{"formula": "LaAgN", "sg": "P4/nmm", "xc": "HSE06", "compression modulus [GPa]": 89}
{"formula": "In2SiBi2", "sg": "C2/m", "xc": "PET-OMat-S (machine-learned potential)", "compression modulus [GPa]": 38}
{"formula": "Ti2SiSn", "sg": "I-4m2", "xc": "PET-OMat-S (machine-learned potential)", "compression modulus [GPa]": 118}
{"formula": "magnesium metaniobate (MgNb2O6)", "sg": "C2/m", "xc": "MACE-MPA-0 (machine-learned potential)", "compression modulus [GPa]": 101}
{"formula": "Cd3ZnTe4", "sg": "R3m", "xc": "Stillinger-Weber (force field)", "compression modulus [GPa]": 46}
{"formula": "Cd3Zn3SeTe5", "sg": "P3m1", "xc": "PET-MAD-S 1.6+D3(BJ) (machine-learned potential)", "compression modulus [GPa]": 45}
{"formula": "ordered PbS0.4Se0.6", "sg": "R-3m", "xc": "LDA", "compression modulus [GPa]": 61}
{"formula": "Sc2SiGeO7", "sg": "Cm", "xc": "PBEsol", "compression modulus [GPa]": 148}
{"formula": "CuRhPt4Al6", "sg": "I4/mmm", "xc": "PBEsol", "compression modulus [GPa]": 160}
{"formula": "Hf3Te2Se", "sg": "R32", "xc": "HSE06", "compression modulus [GPa]": 117}
{"formula": "MnFe3Co2Ni2", "sg": "C222", "xc": "PBEsol", "remark": "doubtful", "compression modulus [GPa]": 180}
{"formula": "ordered BeCd0.5Zn0.5TeSe", "sg": "Pmm2", "xc": "PBEsol", "compression modulus [GPa]": 59}
{"formula": "CuAu-ordered Al0.5Ga0.5N", "xc": "PBEsol", "compression modulus [GPa]": 195}
{"formula": "ordered TaSi0.5Ge0.5", "sg": "P2/m", "xc": "PBEsol", "compression modulus [GPa]": 184}
{"formula": "Cd2Zn3Se4Te", "sg": "Imm2", "xc": "PET-MAD-S 1.6+D3(BJ) (machine-learned potential)", "compression modulus [GPa]": 54}
{"formula": "Cs2ZnO2", "sg": "I4/mmm", "xc": "PBEsol", "compression modulus [GPa]": 26}
{"formula": "NaTlZnS2", "sg": "C2/m", "xc": "PET-OMAD-S+D3(BJ) (machine-learned potential)", "compression modulus [GPa]": 38}
{"formula": "ordered Y2In0.5Ga0.5N3", "sg": "P2/m", "xc": "PBEsol", "compression modulus [GPa]": 174}
{"formula": "MgTiRhIn", "sg": "F-43m", "xc": "PBEsol", "compression modulus [GPa]": 131}
{"formula": "GeSbF5", "sg": "C2/c", "xc": "PBEsol", "compression modulus [GPa]": 25}
{"formula": "ordered In0.2Ga0.6Al0.2P", "sg": "R3m", "xc": "SevenNet-l3i5 (machine-learned potential)", "compression modulus [GPa]": 68}
{"formula": "BiSbSTeSe", "sg": "Cm", "xc": "SevenNet-0+D3(BJ) (machine-learned potential)", "compression modulus [GPa]": 42}
{"formula": "SrSn2Ge2", "sg": "P-3m1", "xc": "PET-OMat-S (machine-learned potential)", "compression modulus [GPa]": 40}
{"formula": "barium sulphate (BaSO4)", "sg": "I41/amd", "xc": "PET-OMat-S (machine-learned potential)", "compression modulus [GPa]": 52, "expt.": "BaSO4 (barite, Pnma): bulk modulus = 58.8 GPa (single crystal, 298 K, Reuss value from single-crystal elastic constants)"}
{"formula": "Mg2VI6", "sg": "P-31m", "xc": "PET-OMat-S+D3(BJ) (machine-learned potential)", "compression modulus [GPa]": 18}
{"formula": "Ti2PtNiGe2", "sg": "P-4m2", "xc": "PET-OMat-S (machine-learned potential)", "compression modulus [GPa]": 142}
{"formula": "lead diselenide (PbSe2)", "sg": "I4/mcm", "xc": "PBEsol", "compression modulus [GPa]": 54}
{"formula": "LuH2Cl", "sg": "R-3m", "xc": "rVV10", "compression modulus [GPa]": 45}
{"formula": "K2TiRuO6", "sg": "Fm-3m", "xc": "PBEsol", "compression modulus [GPa]": 179}
{"formula": "ordered Mg0.5Hg0.5S0.5Se0.25Te0.25", "sg": "Cm", "xc": "MACE-MPA-0 (machine-learned potential)", "compression modulus [GPa]": 41}
{"formula": "Pt10CuNi", "sg": "Imm2", "xc": "PET-OMat-S (machine-learned potential)", "compression modulus [GPa]": 224}
{"formula": "ordered Ta0.5Nb0.5WC", "sg": "Pm", "xc": "SevenNet-0 (machine-learned potential)", "compression modulus [GPa]": 271}